compound & space group & system & method & remark & ¹⁷⁷Hf HFC principal value Aii (lowest in magnitude) [MHz] & intermediate-magnitude principal value of the ¹⁷⁷Hf hyperfine tensor [MHz] & hafnium-177 hyperfine interaction tensor eigenvalue farthest from zero [MHz] \\
\hline
monoclinic HfO2 & P21/c & C on O's site, charge +3, spin 1/2, on the O site with 3 Hf at a mean 2.08 Å, about C1 symmetry, nucleus: Hf with 6 O at 2.06 to 2.19 Å and 1 C at 2.31 Å, 2.31 Å from the atom with the most spin & HSE & the isotropic part lacks core polarization & 4.34 & 9.69 & 40.3 \\